First-principles data

formula, space group, system, theory, remark, result
LiTiO2, Fddd, -, r2SCAN+U, -, bulk modulus B 137 GPa
Mg3Zr4N7, I4/mmm, -, r2SCAN+rVV10, -, formation energy -1.7 eV/atom
Zr2TaNb6Pb, P4/mmm, -, DFT (r2SCAN), -, volumetric mass density 9.63 g cm⁻³; signed distance to the hull of all other phases (positive above) 74 meV/atom; atomisation energy per atom 6.08 eV/atom; electronic density of states at the Fermi level N(EF) 1.16 per eV per atom
Zn4Be3Ge3O13, P-43n, -, DFT (r2SCAN), -, theoretical VBM–CBM gap 3.3 eV
YSc3O6, Ia-3, temperature: 300, "Boltzmann equation in PET-MAD, on a structure that the potential relaxed and DFT didn't", -, "isotropic average of the lattice thermal conductivity κl at 300 K from MLP-based BTE calculations 7.97 W/(m·K); phonon thermal conductivity in the direction of highest conductivity at 300 K from Boltzmann transport calculations with an ML potential 7.97 W/(m·K); Boltzmann-transport lattice thermal conductivity κl along the poorest-conducting direction at 300 K from a machine-learned force field 7.97 W/(m·K); anisotropy factor κ_lat(max)/κ_lat(min) at T = 300 K from the BTE with MLIP force constants 1.00; mean phonon thermal conductivity κph at 300 K for isotopically pure material (Boltzmann transport, machine-learned force field) 7.98 W/(m·K); average phonon broadening relative to mode frequency at 300 K from the BTE with a machine-learning force field 1.71 %"
Ca6FeN5 (101) surface, Pnma, -, DFT (r2SCAN), -, valence band maximum below the vacuum level 1.9 eV
pyrochlore Gd2Sn2O7, -, -, DFT (r2SCAN), -, volume per atom 13 Å^3/atom
LiSc2O3, P6_3/mmc, -, DFT (r2SCAN), the magnetic order is undecided, largest site-resolved magnetic moment 0.20 μB; saturation magnetic polarisation Js 0.00 T; absolute spin polarisation at the Fermi level 0.00 %; ferromagnetic stabilization energy relative to the lowest competing magnetic order -1 meV per magnetic atom
Ba3Ag2Si2Te8, I-42d, -, hybrid DFT (HSE06), -, theoretical VBM–CBM gap 1.5 eV
Hf3C (103) surface, Immm, -, r2SCAN+rVV10, -, specific surface energy 2.2 J m⁻²
Na5Ca2N, R-3m, -, DFT (r2SCAN), -, shear modulus of elasticity 7 GPa; elastic modulus 17 GPa
LiNi8O9, R-3, -, DFT (r2SCAN), -, volume per atom 9 Å^3/atom